Task: estimate the PBEsol on HSE06 geometries result for interstitial H (charge +1; 0.4 Å into the Si from the interface; nearest its centre are H at 0.0 Å, N at 1.0 Å and Si at 2.3 Å) in a stack of Si3N4/Si(001) interface (remark: atoms' shifts narrowly missed their lab check; one small model of the interface).
Answer: initial-state N 1s binding-energy shift caused by the defect (one atom 1.0 Å from the defect's centre) 2.02 eV, initial-state Si 2p binding-energy shift caused by the defect (one atom 2.3 Å from the defect's centre) 0.71 eV, initial-state Si 2p binding-energy shift caused by the defect (mean over 2 atoms 2.4 Å from the defect's centre) 0.65 eV, initial-state N 1s binding-energy shift caused by the defect (one atom 2.6 Å from the defect's centre) 0.51 eV, initial-state N 1s binding-energy shift caused by the defect (one atom 2.8 Å from the defect's centre) 0.50 eV and initial-state Si 2p binding-energy shift caused by the defect (one atom 2.9 Å from the defect's centre, the lower in value of 2 sorts there) 0.30 eV

Q: What does HSE06 hybrid DFT give for Mg on Si's site in 3C-SiC (F-43m) (3C polytype, charge +1, spin 3/2, about Td symmetry, nucleus: Si with 4 C at 1.88 to 1.89 Å, 3.58 Å from the atom with the most spin, mean of 6 alike)?
A: The net spin on the atom (in its Voronoi cell) is 0.000 electrons.

Q: What does ωB97M-V//ωB97X-D3(BJ) give for the gas-phase protolysis Ni(CH2CHCH2)Cp + HBr → Ni(CH2CHCH2)Br + CpH (remark: this method missed its lab check on activation energies)?
A: The activation enthalpy at 298 K (from separated reactants, singlet path) is 51.7 kJ/mol.

Task: estimate the LAK on r²SCAN geometries result for an O atom (bonded to 2 In and 1 Ga; 3.32 Å from the defect) at an O vacancy (charge 0; the missing O was bonded to 1 In and 2 Zn; nearest metals Zn at 1.7 Å, Zn at 1.8 Å, In at 1.8 Å, In at 3.2 Å and Ga at 3.5 Å) in amorphous oxide with a metal composition of In:Ga:Zn = 3:1:2 (remark: such values missed their lab check; a learned potential made the glass).
Answer: quadrupole coupling C_Q of ¹⁷O 4.33 MHz

Q: What does r2SCAN meta-GGA give for B substituting for Si at the Σ5 (310)[001] symmetric tilt grain boundary in diamond-cubic Si (substitution for Si, distance to boundary plane 1.0 Å, q = -1, one solute atom every 0.94 nm²) (remark: not checked against measurements; no finite-size charge correction)?
A: The segregation energy from a substitutional site in bulk Si (negative if bound) is -0.01 eV.

Q: What does ωB97M-V/C-PCM//B3LYP-D4 give for the aqueous cleavage of the In-P bond of In(OH)2(H2O)-PH2 (a cluster model of InP) by acid hydrolysis with H3O⁺ (no further explicit waters, etchant at 1 mol/L, hydrolysis) (remark: this method missed its lab check; in ωB97M-V/SMD it lies below a neighboring minimum, so is no barrier from that side; includes the metal's uptake of water; the metal may hold too few waters; with so few waters the separated reactants lie too high, so the etchant seems too reactive)?
A: The Gibbs energy of the second transition state relative to the separated reactants (In-P breaks, 25 °C) is -34.8 kJ/mol.

Q: What does HSE06 hybrid DFT give for the (Sc_{Al} + Y_{Al}) complex in wurtzite AlN (lowest-energy configuration for each charge state) (remark: not checked against measurements)?
A: The lowest principal value of the elastic dipole (positive if it expands the crystal) (charge -1, Fermi level at the valence band top) is 20.4 eV, the middle principal value of the elastic dipole (positive if it expands the crystal) (charge -1, Fermi level at the valence band top) is 33.1 eV and the highest principal value of the elastic dipole (positive if it expands the crystal) (charge -1, Fermi level at the valence band top) is 36.0 eV.

Task: estimate the TASK result for N on O's site with added H near the interface of amorphous HfO2 on amorphous InGaZn4O7 (2.7 Å into the amorphous InGaZn4O7 from interface 1) (remark: one site in one model; a metastable level in HSE06; the glass itself may hold the carrier; the passivant doesn't stay bonded at the defect; includes a wider rearrangement of the stack; an unsure charge correction; its depth differs with its charge; the same calculation in HSE06 missed its lab check).
Answer: transition level above valence band of amorphous InGaZn4O7 (+5/+4) 1.30 eV

Task: estimate the RPBE result for C diffusion along the Σ19 (116)[1-10] symmetric tilt grain boundary in bcc Mo (remark: the same calculation in r2SCAN missed its lab check).
Answer: migration barrier of the interstitial C (along [1-10]) 0.95 eV and migration barrier of the interstitial C (along [33-1]) 3.11 eV

Task: estimate the HSE06 on r²SCAN geometries result for an O atom (bonded to 1 In, 1 Ga and 1 Zn at 1.82 to 2.13 Å) in amorphous oxide with a metal composition of In:Ga:Zn = 3:2:1 (melt-quench model no. 8, without defects) (remark: such values missed their lab check; a learned potential made the glass).
Answer: quadrupole coupling C_Q of ¹⁷O 3.40 MHz

Task: estimate the harmonic transition-state theory on r²SCAN+rVV10//rev-vdW-DF2 result for the reaction Ru(acac)(CO)2* → Ru(acac)(CO)* + CO* on Al/Ru-terminated RuAl(110) (acac: acetylacetonate) (remark: the same calculation in rev-vdW-DF2 missed its lab check on barriers; the energy of spin polarization is rev-vdW-DF2's; the slab's lower magnetic state isn't used).
Answer: log10 of the forward rate constant in s⁻¹ (200 °C) 9.7, log10 of the forward rate constant in s⁻¹ (300 °C) 10.1, log10 of the forward rate constant in s⁻¹ (400 °C) 10.4 and log10 of the backward rate constant in s⁻¹ (300 °C, per site at unit coverages) 6.2

Task: estimate the r²SCAN ΔSCF on r²SCAN+rVV10 geometries result for a surface O atom (bonded to H and Hf, and to Hf of the adsorbate; 0.1 Å above the adsorbate-free surface's top heavy atom) beside the adsorbed product of the step O-HfBr3* + H2O → O-HfBr2(OH)* + HBr (earlier: HfBr4 binds at O-H and loses Br as HBr) on hydroxylated monoclinic HfO2(-111), with 2.3 terminal OH and 2.3 bridging OH per nm² (coverage 0.76 per nm²) (remark: its lab check passed, but had no case like this; the product may have lower forms).
Answer: core-level O 1s binding-energy shift (relative to the substrate's own line) 1.92 eV and initial-state part of the O 1s shift (relative to the substrate's own line) 0.92 eV

Q: What does r2SCAN meta-GGA give for interstitial Ir in amorphous SiOCN containing 11% H (net charge +2, mean of per-cell minimum-energy sites) (remark: the glass is a bond-switching model)?
A: The Bader charge of Ir is -0.23 e and the net spin moment is 1 μB.

Task: estimate the r²SCAN ΔSCF result for the (C_{O} + Y_{Zr}) complex in monoclinic O2Zr (charge -1, on the O site with 4 Zr at 2.15 to 2.27 Å, atom: O with 2 Zr at 2.01 to 2.11 Å and 1 Y at 2.22 Å, 2.2 Å from the defect) (remark: such values missed their lab check).
Answer: core-level O 1s binding-energy shift (relative to the same site in the perfect crystal) -0.57 eV, core-level O 1s binding-energy shift (relative to the mean over O's sites in the perfect crystal) -0.79 eV, initial-state part of the O 1s shift (relative to the same site in the perfect crystal) -0.59 eV and final-state (screening) part of the O 1s shift (relative to the same site in the perfect crystal) 0.02 eV

Q: What does ωB97M(2) with measured sublimation enthalpies and rev-vdW-DF2's formation energy of the solid give for the reaction Ni(dmap)2(g) + 3 SiH2I2(g) → NiSi(s) + 2 SiI3OCH(CH2N(CH3)2)(CH3)(g) + 3 H2(g) (dmap: 1-dimethylamino-2-propoxide) (remark: the same calculation in ωB97M-V missed its lab check)?
A: The reaction enthalpy at 298 K is -3.11 eV.

Q: What does r²SCAN+rVV10 give for MeOH adsorbed on chlorinated α-Al2O3(0001), with 5.1 terminal Cl and 5.1 bridging OH per nm² (molecular adsorption, coverage 0.73 nm⁻²)?
A: The shortest bond from adsorbate O to surface Al is 2.12 Å, the shortest hydrogen bond (O-H···O, from the surface's H to the acceptor) is 1.58 Å, the largest change in C-O bond length on adsorption is 0.050 Å, the largest change in O-H bond length on adsorption is 0.016 Å and the largest change in C-H bond length on adsorption is -0.010 Å.

Q: What does PBEsol on r²SCAN+rVV10 geometries give for a shorted capacitor of polar (Pca21) Hf0.5Zr0.5O2 (001) between Ru(0001) electrodes (8 cation planes thick, ordered alloy, hcp Ru strained to fit the film, abrupt single-domain model, polarization counted from cubic fluorite, polarized from bottom to top, with one O moved from the film's outermost layer into the electrode at the top interface, one per 79 Å², neutral cell) (remark: the same calculation in r2SCAN+rVV10 missed its lab check; the electrode is strained by up to 5.9%)?
A: The energy to move that O into the electrode is 3.38 eV.

Q: What does optB86b-vdW on r²SCAN geometries give for Zn diffusion by exchange with a vacancy in Ni2Si (Pnma) (substitutional on the Ni site, paired with a Ni vacancy, b < a < c setting) (remark: not checked against measurements; activation energies built on it missed their lab check)?
A: The migration barrier (along [010]) is 1.15 eV, the upper bound on the migration barrier (in all three dimensions) is 1.33 eV and the top of the highest hop in which the guest moves (above the lowest guest-vacancy pair) is 1.11 eV.

Task: estimate the r²SCAN + T-matrix and Boltzmann transport result for the Y_{Zn} defect in GaInO4Zn (R3m) (ordered host, 1×10²⁰ defects per cm³ in charge state +1, excluding free-carrier scattering) (remark: this method missed its lab check on dopants that give free carriers; the defect's scattering is probably a little low; the real, disordered material conducts heat much less well).
Answer: mean phonon-defect scattering rate from the force-constant change alone (0.5 THz) 0.059 ns⁻¹, mean phonon-defect scattering rate from the force-constant change alone (1 THz) 0.94 ns⁻¹ and mean phonon-defect scattering rate from the force-constant change alone (1.5 THz) 8.0 ns⁻¹

Q: What does ωB97M-V/SMD//B3LYP-D4 give for the aqueous oxidation of the Ge-Si bond of GeH(SiH3)2-SiH3 (a cluster model of SiGe) by H2O2 with F⁻ (3 further explicit waters, etchant at 1 mol/L, its parts already together, multistep oxidation) (remark: this method missed its lab check)?
A: The electronic energy of the reactant complex relative to the separated reactants is -23.2 kJ/mol, the electronic energy of the first transition state relative to the separated reactants (Si-F forms) is -9.6 kJ/mol, the electronic energy of the intermediate relative to the separated reactants (with the bond whole) is -13.2 kJ/mol, the electronic energy of the second transition state relative to the separated reactants (Ge-O forms, Si-O forms, Ge-Si breaks, O-O breaks and H transfer) is 47.0 kJ/mol and the electronic energy of the product complex relative to the separated reactants is -436.8 kJ/mol.

Q: What does r²SCAN+rVV10 with HSE06 band edges give for the Mg_{Bi} defect in rhombohedral Bi2Se3 (R-3m) (chemical potentials referenced to the elemental phases) (remark: not checked against measurements)?
A: The formation energy with Fermi level in mid gap is -1.55 eV and the most stable charge with Fermi level in mid gap is -1 e.

Task: estimate the r²SCAN with HSE06 band edges result for the Sr_{Zn} defect in S3SeZn4 (P-43m) (atomically ordered alloy).
Answer: only stable charge 0.00 e

Q: What does HSE06 on r²SCAN geometries give for an In atom (bonded to 6 O at 2.13 to 2.28 Å) (the higher in coupling of 2 such) in amorphous In-Zn-O with In:Zn = 5:1 (melt-quench model no. 5, without defects) (remark: such values missed their lab check, which had only other elements; a learned potential made the glass)?
A: The quadrupole coupling C_Q of ¹¹⁵In is 220 MHz.

Task: estimate the r²SCAN+rVV10 result for ZrO2 in the tetragonal P42/nmc phase with 6.25% tin substitution on the cation sublattice (epitaxially strained to the (111) plane of the polar phase at 0% biaxial strain, in its own lowest-energy orientation, single Zr30Sn2O64 SQS).
Answer: mean Bader charge of Sn 2.58 e, mean Bader charge of Zr 2.70 e and mean Bader charge of O -1.34 e

Task: estimate the r2SCAN meta-GGA result for an O atom (of a hydroxyl; neighbours In at 2.25 Å (which has 3 O), In at 2.27 Å (6 O), In at 2.34 Å (6 O); H at 0.986 Å; 0.99 Å from the defect) at interstitial H (charge -1; as a hydroxyl; nearest metals In at 2.3 Å, Zn at 2.5 Å, In at 2.5 Å, In at 2.7 Å and Zn at 3.0 Å) in amorphous oxide with a metal composition of In:Ga:Zn = 5:1:3 (remark: such values missed their lab check; a learned potential made the glass; metals trap two of the electrons, and in HSE06 such forms are almost never as stable as charge +1; includes a lasting rearrangement of the glass).
Answer: quadrupole coupling C_Q of ¹⁷O -4.10 MHz and field-gradient asymmetry η 0.13

Task: estimate the HSE06 hybrid DFT result for Sn adatom on freestanding monolayer 1T-HfS2 (remark: depends on the cell's size; not checked against measurements).
Answer: binding energy of the free neutral atom to the sheet (positive if bound) 1.44 eV

Task: estimate the ωB97M-V//r²SCAN+rVV10 result for a neutral B atom on Ga's site in H-capped GaP(001)-2×2 (one hydrogen bonded to each dimer, in-plane cell area 1.18 nm²) (remark: r2SCAN+rVV10 missed its lab check).
Answer: segregation energy from the tenth atomic layer to the second atomic layer (negative if favourable) -0.09 eV, segregation energy from the tenth atomic layer to the fourth atomic layer (negative if favourable) -0.49 eV, segregation energy from the tenth atomic layer to the sixth atomic layer (negative if favourable) -0.01 eV and segregation energy from the tenth atomic layer to the eighth atomic layer (negative if favourable) -0.14 eV

Q: What does r2SCAN meta-GGA give for an O atom (bonded to 1 Ga and 3 Zn; 2.83 Å from the defect) at an O vacancy (charge 0; the missing O was bonded to 1 Ga and 3 Zn; nearest metals Zn at 1.2 Å, Ga at 1.4 Å, Zn at 3.0 Å, Zn at 3.2 Å and Ga at 3.2 Å) in amorphous oxide with a metal composition of In:Ga:Zn = 1:3:2 (remark: not checked against measurements; a learned potential made the glass; includes a lasting rearrangement of the glass; with the core hole its sign may differ)?
A: The initial-state O 1s binding-energy shift (relative to its element's mean in the defect-free film) is 0.88 eV and the initial-state O 1s binding-energy shift (relative to the same atom without the defect) is 0.64 eV.

Q: What does HSE06 on r²SCAN geometries give for an O atom (bonded to 2 In and 2 Zn at 1.92 to 2.28 Å) in amorphous In-Zn-O with In:Zn = 1:3 (melt-quench model no. 6, without defects) (remark: such values missed their lab check; a learned potential made the glass)?
A: The quadrupole coupling C_Q of ¹⁷O is -2.59 MHz.

Q: What does ωB97X-D3(BJ) give for the entrance-channel complex of the gas-phase Al(CH3)Cl2 + HCl → AlCl3 + CH4 protolysis (multiplicity = 1)?
A: The H-C distance (bond that the reaction forms) is 4.05 Å and the H-C Mayer bond order (bond that the reaction forms) is 0.00.

Task: estimate the r2SCAN meta-GGA result for a near-interface Si dangling bond backed by three C, SiO2 on the polar faces of 4H-SiC, model 3 (0.6 Å into the 4H-SiC from interface 1, the Si face, (0001), of 4H-SiC against SiO2, total charge 0, reaction: Si-H → bare Si + H on a nearby anion) (remark: one path at one site in one model; only H's modes are counted, with one too many at the saddle; the same calculation in HSE06 missed its lab check).
Answer: zero-point correction to the forward barrier (with hydrogen) -0.080 eV, zero-point correction to the forward barrier (with deuterium) -0.057 eV, zero-point correction to the reverse barrier (with hydrogen) -0.125 eV, zero-point correction to the reverse barrier (with deuterium) -0.089 eV, zero-point correction to the reaction energy (with hydrogen) 0.045 eV and zero-point correction to the reaction energy (with deuterium) 0.032 eV

Q: What does RPBE//r²SCAN+rVV10 give for the etch step (*C)2CH2 → the surface without it + CH2(g) (CH2 leaving; once the site has reacted with 1 H2) on diamond(111), with one H on each top C atom (0.88 nm² cell) (remark: not checked against measurements; the path was followed in a higher electronic state)?
A: The reaction energy (to the adsorbed products, before desorption) is 3.22 eV.